DFT results

ZnCd3S4 (space group No. 215); PET-OMAD-S+D3(BJ) (machine-learned potential); G_VRH 19.93 GPa; isotropic Young's modulus in the Voigt–Reuss–Hill (VRH) scheme 54.52 GPa; E_mix (ref. ZnS and CdS, both F-43m) 8.368 meV atom⁻¹; Poisson's ratio (Voigt–Reuss–Hill average) 0.368; longitudinal acoustic velocity (polycrystalline average) 4.417 km s⁻¹; transverse wave speed c_T in a polycrystalline solid 2.021 km s⁻¹
VZn3 (space group No. 221), Ga incorporated on the Zn sublattice, sublattice concentration 1/24; DFT (PBE); average DOS within approximately ±0.4 eV of the Fermi level 0.508 states/eV per atom